DFT results

Crystal	Case	Method	Remark	Hf 4f7/2 CLS relative to the substrate component [eV]
hydroxylated monoclinic HfO2(001), with 7.6 bridging OH per nm²	surface Hf atom (bonded to 6 O, and to F of the adsorbate; 1.1 Å below the adsorbate-free surface's top heavy atom) beside reacted hexafluorobutadiene (turned into C4HF6 (with H from the slab, on Hf and O)), coverage 0.95 per nm²	HSE06 ΔSCF on r²SCAN+rVV10 geometries	its lab check passed, but had no case like this; other products may be lower; less sure for a transition metal in a compound	-0.17